DFT results

* Mo5Si3 in I4/mcm, no. 140, Cl on the Si site, the 8h Si site: r2SCAN meta-GGA (remark: not checked against measurements) relative formation energy of Cl (most stable site = 0) under extreme Mo-rich conditions, at which a native defect forms at no energy cost 0.00 eV, relative formation energy of Cl (most stable site = 0) under extreme Si-rich conditions, at which a native defect forms at no energy cost 1.62 eV, relative formation energy of Cl (most stable site = 0) at chemical potentials midway between the two limits 0.21 eV
* TiSi2 in Cmcm, no. 63, Cl on the Si site, 4c silicon site, first neighbor another silicon atom 2.51 Å away: DFT (PBEsol) (remark: not checked against measurements) relative formation energy of Cl (most stable site = 0) under extreme Ti-rich conditions, at which a native defect forms at no energy cost 0.04 eV, relative formation energy of Cl (most stable site = 0) under extreme Si-rich conditions, at which a native defect forms at no energy cost 0.14 eV, relative formation energy of Cl (most stable site = 0) at chemical potentials midway between the two limits 0.04 eV
* NiSi2 in Fm-3m, no. 225, chlorine displaced off-center from the nickel lattice site: RPBE (remark: not checked against measurements; the real crystal may never be dilute in its defects) relative formation energy of Cl (most stable site = 0) under extreme Ni-rich conditions, at which a native defect forms at no energy cost 2.04 eV, relative formation energy of Cl (most stable site = 0) under extreme Si-rich conditions, at which a native defect forms at no energy cost 0.07 eV, relative formation energy of Cl (most stable site = 0) at chemical potentials midway between the two limits 1.05 eV
* Pt2Si in I4/mmm, Cl on Si's site: RPBE (remark: not checked against measurements) relative formation energy of Cl (most stable site = 0) under extreme Pt-rich conditions, at which a native defect forms at no energy cost 0.00 eV, relative formation energy of Cl (most stable site = 0) under extreme Si-rich conditions, at which a native defect forms at no energy cost 3.32 eV, relative formation energy of Cl (most stable site = 0) at chemical potentials midway between the two limits 1.24 eV
* Al2Ca in Fd-3m, no. 227, interstitial Cl atom: RPBE (remark: not checked against measurements) relative formation energy of Cl (most stable site = 0) under extreme Al-rich conditions, at which a native defect forms at no energy cost 1.32 eV, relative formation energy of Cl (most stable site = 0) under extreme Ca-rich conditions, at which a native defect forms at no energy cost 1.62 eV, relative formation energy of Cl (most stable site = 0) at chemical potentials midway between the two limits 1.13 eV
* Al5Mo in R-3c, no. 167, interstitial Cl atom: r2SCAN meta-GGA (remark: not checked against measurements) relative formation energy of Cl (most stable site = 0) under extreme Al-rich conditions, at which a native defect forms at no energy cost 2.52 eV, relative formation energy of Cl (most stable site = 0) under extreme Mo-rich conditions, at which a native defect forms at no energy cost 2.01 eV, relative formation energy of Cl (most stable site = 0) at chemical potentials midway between the two limits 1.74 eV
* Al3Zr in Pm-3m, off-center Cl on Al's site: r2SCAN meta-GGA (remark: not checked against measurements) relative formation energy of Cl (most stable site = 0) under extreme Al-rich conditions, at which a native defect forms at no energy cost 1.21 eV, relative formation energy of Cl (most stable site = 0) under extreme Zr-rich conditions, at which a native defect forms at no energy cost 0.00 eV, relative formation energy of Cl (most stable site = 0) at chemical potentials midway between the two limits 0.29 eV
* CoSi in P213, no. 198, chlorine displaced off-center from the cobalt lattice site: DFT (PBEsol) (remark: not checked against measurements) relative formation energy of Cl (most stable site = 0) under extreme Co-rich conditions, at which a native defect forms at no energy cost 3.92 eV, relative formation energy of Cl (most stable site = 0) under extreme Si-rich conditions, at which a native defect forms at no energy cost 0.00 eV, relative formation energy of Cl (most stable site = 0) at chemical potentials midway between the two limits 1.89 eV
* Al3Y in P63/mmc, no. 194, chlorine displaced off-center from the yttrium lattice site: DFT (PBEsol) (remark: not checked against measurements) relative formation energy of Cl (most stable site = 0) under extreme Al-rich conditions, at which a native defect forms at no energy cost 0.00 eV, relative formation energy of Cl (most stable site = 0) under extreme Y-rich conditions, at which a native defect forms at no energy cost 3.93 eV, relative formation energy of Cl (most stable site = 0) at chemical potentials midway between the two limits 1.90 eV
* Al3Hf in I4/mmm, no. 139, Cl on the Al site, Al 2b site, D0_22 structure: r2SCAN meta-GGA (remark: not checked against measurements) relative formation energy of Cl (most stable site = 0) under extreme Al-rich conditions, at which a native defect forms at no energy cost 0.47 eV, relative formation energy of Cl (most stable site = 0) under extreme Hf-rich conditions, at which a native defect forms at no energy cost 0.00 eV, relative formation energy of Cl (most stable site = 0) at chemical potentials midway between the two limits 0.00 eV
* Ni2Al3 in P-3m1, no. 164, Cl on the Al site, 1a sublattice of Al: r2SCAN meta-GGA (remark: not checked against measurements) relative formation energy of Cl (most stable site = 0) under extreme Ni-rich conditions, at which a native defect forms at no energy cost 0.68 eV, relative formation energy of Cl (most stable site = 0) under extreme Al-rich conditions, at which a native defect forms at no energy cost 2.31 eV, relative formation energy of Cl (most stable site = 0) at chemical potentials midway between the two limits 1.49 eV
* Ni5Al3 in Cmmm, no. 65, Cl on the Al site, the Al 4j position (a < b): DFT (PBEsol) (remark: not checked against measurements) relative formation energy of Cl (most stable site = 0) under extreme Ni-rich conditions, at which a native defect forms at no energy cost 0.07 eV, relative formation energy of Cl (most stable site = 0) under extreme Al-rich conditions, at which a native defect forms at no energy cost 0.43 eV, relative formation energy of Cl (most stable site = 0) at chemical potentials midway between the two limits 0.07 eV